First-principles data

formula & system & theory & remark & mean lateral stress at the peak normal stress (tension positive) [GPa] & in-plane shear stress on the boundary at peak normal stress [GPa] \\
\hline
Σ59 (553)[1-10] symmetric tilt grain boundary in fcc Cu & elongated perpendicular to the interface at 0 K, in-plane lattice constrained, 50-site bicrystal, least width 2.5 Å, interfaces separated by 12 Å, 450 eV cutoff & r²SCAN & a rearranged structure's, as it gave way in part first, so it may depend much on the loading steps & 10.6 & 0.7 \\